First-principles data

Ti2MoSi (space group P4/mmm) by r²SCAN → electrons per atom (filled shells, Ti 3d) 2.9, band centre from the Fermi level (filled shells, Ti 3d) -2.02 eV, electrons per atom (filled shells, Mo 4d) 5.5, band centre from the Fermi level (filled shells, Mo 4d) -2.15 eV, electrons per atom (filled shells, Si 3p) 3.1, band centre from the Fermi level (filled shells, Si 3p) -3.62 eV
YBaBr4 (space group No. 15) by r²SCAN+rVV10 → field gradient Vzz (Ba) 6.46 ×10²¹ V/m², field gradient's asymmetry (Ba) 0.57, quadrupole coupling size (Ba) 36.9 MHz, highest NQR line (Ba) 19.4 MHz, field gradient Vzz (Y) -8.04 ×10²¹ V/m², field gradient's asymmetry (Y) 0.08
ZrTl2S3 (space group No. 11) by r²SCAN+rVV10 → electron density of states mass 2.8 m_e, effective density of conduction states at 300 K 1.2e+20 per cm³, distance to the next conduction band 0.17 eV, hole mass 0.41 m_e, hole density of states mass 0.61 m_e, effective density of valence states at 300 K 1.2e+19 per cm³
Sn3Pd2NiSc3 (space group No. 189) by r²SCAN → shear modulus 58.2 GPa, Young's modulus 149 GPa, Poisson ratio 0.28, density 7.53 g/cm³, hydrostatic bulk modulus 114 GPa, universal anisotropy index 0.29
Cu6BaGe2S8 (space group No. 57) by r²SCAN → mean electron mass 0.25 electron masses
Ca5N2S2 (space group No. 12) by HSE → calculated least direct gap 2.42 eV, calculated band gap with spin-orbit coupling 2.42 eV
TaTe2 (space group Pnma) by r²SCAN+rVV10 → mean Bader basin volume (Ta) 15.8 Å³, mean Bader basin volume (Te) 32.2 Å³
ScAgSrSe2S (space group No. 63) by r²SCAN → electron density of states mass 0.94 m_e, effective density of conduction states at 300 K 2.3e+19 per cm³, distance to the next conduction band 0.06 eV, hole mass 0.61 m_e, hole density of states mass 0.70 m_e, effective density of valence states at 300 K 1.5e+19 per cm³
YCoF6 (space group C2) by r²SCAN+U → mean Bader basin volume (Y) 12.6 Å³, mean Bader basin volume (Co) 7.1 Å³, mean Bader basin volume (F) 15.1 Å³
La4RuIr (space group C2/c) by r²SCAN → states at the Fermi level 0.81 per eV per atom
Al2Pt3NiY2 (space group No. 156) by r²SCAN → states at Fermi level with spin-orbit coupling 0.51 per eV per atom, cohesive energy with spin-orbit coupling 5.49 eV/atom
Mg3CoBr8 (space group R-3m) by r²SCAN+U+rVV10 → field gradient Vzz (Mg) 0.143 ×10²¹ V/m², field gradient's asymmetry (Mg) 0.37, quadrupole coupling size (Mg) 0.689 MHz, highest NQR line (Mg) 0.201 MHz, field gradient Vzz (Co) 8.11 ×10²¹ V/m², field gradient's asymmetry (Co) 0.00
PtIrNiTi (space group No. 47) by r²SCAN → states at Fermi level with spin-orbit coupling 0.36 per eV per atom, cohesive energy with spin-orbit coupling 5.94 eV/atom
ScMgIr4Ga2 (space group P4/mmm) by r²SCAN → plasma frequency 5.04 eV, rms Fermi velocity 9.22 ×10⁵ m/s, resistivity times mean free path 18.2 ×10⁻¹⁶ Ω m², lowest plasma frequency 5.01 eV, highest plasma frequency 5.11 eV, resistivity times mean free path along best axis 17.1 ×10⁻¹⁶ Ω m²
MgNdCsTe3 (space group No. 63) by r²SCAN+rVV10 shifted to the HSE06 gap (remark: 4f levels left out) → calculated onset above band gap 0.14 eV, onset of direct absorption at 10 per μm 2.82 eV, direct absorption at 589 nm 0.00 per μm, efficiency of an ideal solar cell 0.5 μm thick by direct absorption 13.1 %
YSe2Cl2 (space group C2/m) by r²SCAN+rVV10 → electron mass (along a) 0.61 m_e, electron mass (normal to the ab plane) 0.69 m_e